compound	space group	case	method	electronic contribution to the dielectric constant as entered in AMSET
La3Cu3Bi4	I-43d, No. 220	temperature: 900, bands: hse06, carriers: holes, doping: 19	perturbation theory (r2SCAN)	25.4
beta-RuP4	P-1, No. 2	temperature: 600, bands: hse06, carriers: holes, doping: 19	perturbation theory (r2SCAN)	15.4
rock-salt SrPo	-	temperature: 300, bands: hse06, carriers: electrons, doping: 19	perturbation theory (r2SCAN)	6.2
Na2GaAlSn4	P21	temperature: 900, bands: hse06, carriers: electrons, doping: 19	perturbation theory (r2SCAN)	19.4
Na2In2Bi2Sb5As	P21/m, No. 11	temperature: 600, bands: hse06, carriers: electrons, doping: 19	perturbation theory (r2SCAN)	13.7
Ag4WO5	I-4, No. 82	temperature: 600, bands: hse06, carriers: holes, doping: 19	perturbation theory (r2SCAN+U)	5.4
YAuTe2	P-421m, No. 113	temperature: 600, bands: hse06, carriers: holes, doping: 19	perturbation theory (r2SCAN)	12.4
LiMoO2	P-1, No. 2	-	perturbation theory (r2SCAN)	9.6
As2Te3	Pnn2	temperature: 300, bands: hse06, carriers: holes, doping: 19	perturbation theory (r2SCAN)	15.6
BaSnGeAs2	P42mc	temperature: 300, bands: hse06, carriers: electrons, doping: 19	perturbation theory (r2SCAN)	12.2
GaP	Pnnm, No. 58	temperature: 300, bands: hse06, carriers: holes, doping: 19	perturbation theory (r2SCAN)	9.1
Ba2AgP	Fm-3m, No. 225	temperature: 600, bands: hse06, carriers: holes, doping: 19	perturbation theory (r2SCAN)	19.4
Bi6WO12	R-3, No. 148	temperature: 900, bands: hse06, carriers: electrons, doping: 19	perturbation theory (r2SCAN)	6.0
LiGa6Si	R-3m, No. 166	temperature: 900, bands: hse06, carriers: electrons, doping: 19	perturbation theory (r2SCAN)	20.4
Cu3Hg2Ga3Si4Te16	P-4	temperature: 600, bands: hse06, carriers: electrons, doping: 19	perturbation theory (r2SCAN)	10.4
NaInSn3Ge2	P21212, No. 18	temperature: 300, bands: hse06, carriers: electrons, doping: 19	perturbation theory (r2SCAN)	19.5
Co3IrGe3Sb6Te3	R-3, No. 148	temperature: 300, bands: hse06, carriers: electrons, doping: 19	perturbation theory (r2SCAN)	23.3
LiAuGa2Te4	I-42m, No. 121	temperature: 600, bands: hse06, carriers: electrons, doping: 19	perturbation theory (r2SCAN)	9.9
Ge2Te3	R-3, No. 148	temperature: 600, bands: hse06, carriers: electrons, doping: 19	perturbation theory (r2SCAN)	11.0
Ag3Cu8AuO6	P-1, No. 2	-	perturbation theory (r2SCAN+U)	7.1
beta-PtO2	Pnnm, No. 58	temperature: 600, bands: hse06, carriers: electrons, doping: 21	perturbation theory (r2SCAN)	13.7
Si2Te3	C2, No. 5	temperature: 600, bands: hse06, carriers: electrons, doping: 19	perturbation theory (r2SCAN)	7.3
HgCd2SeS2	Cmc21, No. 36	-	perturbation theory (r2SCAN)	6.8
CuZnAuSiTe4	I-4, No. 82	temperature: 600, bands: hse06, carriers: electrons, doping: 19	perturbation theory (r2SCAN)	12.2
In4Ga4GeSiTe8	P-4, No. 81	temperature: 600, bands: hse06, carriers: electrons, doping: 19	perturbation theory (r2SCAN)	10.2
MgSb2O4	P42/mbc, No. 135	temperature: 900, bands: hse06, carriers: holes, doping: 19	perturbation theory (r2SCAN)	4.2
Zn2AuGaTe4	I-42m, No. 121	temperature: 900, bands: hse06, carriers: electrons, doping: 19	perturbation theory (r2SCAN)	10.4
MgHg3As16	P-1, No. 2	-	perturbation theory (r2SCAN)	15.2
Cu2SiTe3	Cmc21, No. 36	temperature: 600, bands: hse06, carriers: holes, doping: 19	perturbation theory (r2SCAN)	12.5
Lu2Al3C3N	P63/mmc	temperature: 900, bands: hse06, carriers: electrons, doping: 19	perturbation theory (r2SCAN)	10.0
Cs4CdGa12Sb6P4	Cm, No. 8	-	perturbation theory (r2SCAN)	15.2
CdZnSbAs	P212121	temperature: 600, bands: hse06, carriers: holes, doping: 19	perturbation theory (r2SCAN)	19.8